Ni₃Al on an α-Ga₂O₃(0001) substrate by r2SCAN with HSE06 band edges (remark: this method failed its lab check) -> electron barrier 0.24 eV, hole barrier 4.39 eV
AlAs–InAlAs (In fraction 0.25) heterointerface, (001) orientation, at the in-plane lattice constant of AlP₀.₆₂₅Sb₀.₃₇₅ by HSE06 + SOC -> electron barrier from the first layer into the second 0.169 eV, hole barrier from the first layer into the second -0.163 eV, calculated first layer's gap 1.901 eV, calculated second layer's gap 1.908 eV